Simulation summary

crystal, method, remark, thermodynamic threshold energy at 0 K [eV]
gas-phase dissociative electron attachment e⁻ + Si(nPr)Cl3 → SiCl3⁻ + nPr, CCSD(T)//ωB97X-D3(BJ), not checked against measurements, 1.02
gas-phase ion-pair dissociation e⁻ + SiH2ClBr → SiH2Br⁺ + Cl⁻ + e⁻, B2GP-PLYP-D3(BJ)//ωB97X-D3(BJ), not checked against measurements, 8.81
gas-phase DEA reaction ReF3 + e⁻ → ReF2⁻ + F, B2GP-PLYP-D3(BJ)//ωB97X-D3(BJ), not checked against measurements, 2.75
gas-phase dissociative electron attachment e⁻ + TaF5(NHMe2) → TaF4(NHMe2)⁻ (as loosely held pieces) + F, ωB97M-V//ωB97X-D3(BJ), not checked against measurements, 5.25
gas-phase DEA reaction TiCl(NH2)2 + e⁻ → Ti(NH2)2⁻ + Cl, ωB97M-V//ωB97X-D3(BJ), not checked against measurements, 4.61
the gas-phase dissociative ionization e⁻ + SeHMe → SeH⁺ + CH3 + 2 e⁻, PBE0-D3(BJ)//ωB97X-D3(BJ), not checked against measurements, 12.42
the gas-phase dissociative electron attachment e⁻ + BMe2(OEt) → BMe2⁻ + OEt, r2SCAN-D4//ωB97X-D3(BJ), not checked against measurements; a structure keeps a stray imaginary mode, 5.60
TiF(NH2)⁺ formation from gas-phase TiF2(NH2) (e⁻ + TiF2(NH2) → TiF(NH2)⁺ + F + 2e⁻), ωB97M-V//ωB97X-D3(BJ), not checked against measurements, 13.45